Simulation summary

Task: estimate the r2SCAN+U result for CsFeCl3F (space group Pmma).
Answer: magnetic moment 0.00 Bohr magnetons per atom

Q: What does HSE06+D3 give for LuBr3 (space group R-3)?
A: The magnetic moment is 0.00 Bohr magnetons per atom.

Task: estimate the PBE result for Sc2NiSi2 (space group Immm).
Answer: magnetic moment 0.00 Bohr magnetons per atom

Q: What does r2SCAN give for SbAs7 (space group P1)?
A: The magnetic moment is 0.00 Bohr magnetons per atom.

Task: estimate the PBE0 result for Na2LiAlF6 (space group Fm-3m).
Answer: magnetic moment 0.00 Bohr magnetons per atom

Q: What does PBE give for Na4FeBi4As (space group I4/mmm)?
A: The magnetic moment is 0.13 Bohr magnetons per atom.

Q: What does PBE give for KNi2TeO6 (space group P312)?
A: The magnetic moment is 0.30 Bohr magnetons per atom.

Task: estimate the r2SCAN+rVV10 result for SrSnN2 (space group I-42d).
Answer: magnetic moment 0.00 Bohr magnetons per atom

Task: estimate the r2SCAN+D4 result for BiPtTe5Br3 (space group Cc).
Answer: magnetic moment 0.00 Bohr magnetons per atom

Q: What does r2SCAN give for Li3Fe6Ge4 (space group P6/mmm)?
A: The magnetic moment is 0.00 Bohr magnetons per atom.

Q: What does r2SCAN give for AgNi(SeO4)2 (space group P-1)?
A: The magnetic moment is 0.08 Bohr magnetons per atom.

Task: estimate the r2SCAN+U result for Cs2TlNiO4 (space group Cmc21).
Answer: magnetic moment 0.00 Bohr magnetons per atom